Computed values

| Compound | Symmetry | Case | Method | Remark | Result |
|---|---|---|---|---|---|
| diamond-cubic Ge | - | Ge self-interstitial (Ge_{i}), net spin 0 μB at charge +2 and 1 μB at charge +1 | HISS | one charge is never the lowest (negative U); one vibration describes it poorly; from an extrapolated curve; such barriers missed their lab check, and real ones can be far lower | Eb,n (classical, CC diagram, q = +2 before capture) 0.14 eV; Marcus electron-capture barrier, q = +2 0.11 eV; Marcus barrier for hole capture in charge state +1 0.00 eV |
| Ba-doped monoclinic Hf0.5Zr0.5O2 (P21/c) with Ba on 3.12% of cation sites and charge-compensating vacancies on 1.56% of O sites | - | stress-free, one quasi-random Zr16Hf15BaO63 cell | DFT (PBEsol) | not checked against measurements | energy relative to the polar o-phase (Pca2_1) -39.2 meV per formula unit |
| clean (001) surface of C54-type TiSi2 | - | reaction Ru(tmm)(CO)3 → Ru(tmm)(CO)2* + CO* (Ru(tmm)(CO)3 = tricarbonyl(trimethylenemethane)ruthenium) at a full inhibitor layer of butylphosphonic acid (bound by BuPO3H2 → PC4H10O3* + H*; 3.8 per nm²), less one molecule per cell,, 1.57 nm² cell | r2SCAN+rVV10 | not checked against measurements; a surface atom is drawn up, over an unknown barrier; the slab has a lower form | ΔEr for forming the adsorbed products from the non-interacting reactants 0.05 eV |
| bare (0001) face of ruthenium | - | inhibitor layer of methanesulfonic acid (bound by MeSO3H → CH3SO3* + ½ H2), 1.57 nm² cell | optB88-vdW//r2SCAN+rVV10 | r2SCAN+rVV10 missed its lab check on layers' densities and losses | saturation packing density, limited by available sites or by a loss of over 1.4 eV in energy gain relative to the first molecule 5.7 molecules per nm² |
| coincidence interface of Ir(111) with bcc Ta(110) | - | matched at 6:5 surface cells, rotated by 19.5°, Ta strained by 0.8% and -1.3% | DFT (r2SCAN) | an idealized interface | lowest formation energy of an interfacial Ir vacancy (against bulk Ir) 1.46 eV |
| RuAl | Pm-3m | in biaxial tension in (100), equal strains in the plane, free along its normal | DFT (r2SCAN) | run without spin, though a magnetic state lies lower at the highest stress; past the first instability in r2SCAN | minimum Ru–Al distance at maximum stress among atoms that are neighbors in the unstrained crystal 2.79 angstrom; maximum Ru–Al bond length at peak stress (bonds as defined in the unstrained crystal) 2.79 angstrom |
| the second intermediate in the aqueous cleavage of the Si-O bond of SiF3-OSiH3 (a cluster model of SiO2) by HF with HCl | - | 3 further explicit waters, etchant at 1 mol/L, its parts already together, associative path; at this point: adduct | B3LYP-D4/C-PCM | - | internuclear distance of the scissile Si–O bond to the leaving group 1.839 angstrom |
| gas-phase reaction SbH2(OEt) → SbH2 + OEt | - | - | ωB97M-V//PBE0-D3(BJ) | not checked against measurements | BDE at 298 K 263.6 kJ mol⁻¹; Gibbs free energy change of the reaction at 298 K and 1 bar 211 kJ mol⁻¹; Gibbs free energy change of the reaction at 500 K and 1 bar 175 kJ mol⁻¹; Gibbs free energy change of the reaction at 700 K and 1 bar 139 kJ mol⁻¹ |
| α-quartz SiO2 | P3_221 | Hg dopant on a Si site (HgSi), net spin 1 μB at charge -1 and 0 μB at charge -2, in a metastable form at charge -2 | DFT (r2SCAN) | such barriers missed their lab check, and real ones can be far lower | Eb,n (classical, CC diagram, q = -1 before capture) 1.94 eV; Marcus electron-capture barrier, q = -1 1.98 eV; Marcus barrier for hole capture in charge state -2 2.10 eV |
| ZnInGaO4 | R3m | vacant O lattice site, ordered model, (3 Ga + 1 Zn)-coordinated O site, charge +2, no free-carrier scattering, 1e20 defects/cm³ | r2SCAN + T-matrix and Boltzmann transport | this method missed its lab check on dopants that give free carriers; the defect's scattering is probably a little low; the change in the bonds probably reaches beyond the atoms calculated; the real, disordered material conducts heat much less well; a lower structure may have been missed; this charge state may not be the stable one | lattice thermal conductivity perpendicular to the c axis at 300 K 20.9 W/m·K; κph(300 K) along c 17.3 W/m·K |
| one Ir atom on a suspended 1H-MoS2 monolayer having a single upper-face S vacancy, with 6% biaxial tensile strain | - | where it lands from above, in a periodic sheet of 80 atoms | r2SCAN+rVV10 | - | highest occupied eigenvalue aligned to the electrostatic vacuum potential on the atom's side -5.67 eV; LUMO energy relative to the vacuum level on the atom's side -5.47 eV |
| amorphous mixed oxide of indium, gallium and zinc in the atomic proportions 4:1:1 | - | O atom (bonded to 3 In and 1 Zn at 1.96 to 2.20 Å), defect-free, quenched sample 4 | HSE06 on r2SCAN geometries | such values missed their lab check; a learned potential made the glass | ¹⁷O QCC (C_Q) -1.75 MHz |
| V_O near the interfaces of a Hf0.5Zr0.5O2/SiO2 bilayer on Si(001) | - | 0.9 Å into the amorphous SiO2 from interface 2, the first interface of SiO2 with Hf0.5Zr0.5O2, total charge +1, reaction: H in the O vacancy → the vacancy + H on a nearby anion | r2SCAN + transition-state theory with a kT/h prefactor | one path at one site in one model; not checked against measurements | common logarithm of the forward rate coefficient in s⁻¹, with zero-point correction, at 125 °C -24.7; common logarithm of the forward rate coefficient in s⁻¹, with zero-point correction, at 400 °C -9.1; zero-point-corrected log10 of the reverse reaction rate in s⁻¹ at 125 °C 3.5; zero-point-corrected log10 of the reverse reaction rate in s⁻¹ at 400 °C 7.6 |
| CH3N(C)CH2CNCH2* → CH3N(C)CH2CNCH* + H* on Co(0001) | - | - | harmonic transition-state theory on rev-vdW-DF2 | this method missed its lab check on barriers | base-10 logarithm of the forward reaction rate constant in s⁻¹ at 200 °C 8.8; base-10 logarithm of the forward reaction rate constant in s⁻¹ at 300 °C 9.6; base-10 logarithm of the forward reaction rate constant in s⁻¹ at 400 °C 10.2; log10 of the reverse rate constant in s⁻¹ at 300 °C, per site at unit coverages 8.2 |
| transition state in the aqueous cleavage of the In-N bond of In(OH)2(H2O)-NHIn(OH)2(H2O) (a cluster model of InN) by OH⁻ | - | 3 further explicit waters, etchant at 1 mol/L, hydrolysis; at this point: In-N breaks | B3LYP-D4/C-PCM | - | internuclear distance of the scissile In–N bond to the leaving group 3.101 angstrom; imaginary frequency magnitude 133 cm^-1 |
| Rh | Fm-3m | in tension along [111], other stresses relaxed | DFT (r2SCAN) | not checked against measurements; run without spin, though a magnetic state lies lower at the highest stress; approximate; only a few wavevectors were tested | ideal strength (true stress, limited by phonon instability) 30.0 GPa; engineering strain at which the crystal first becomes unstable in tension 9.0 % |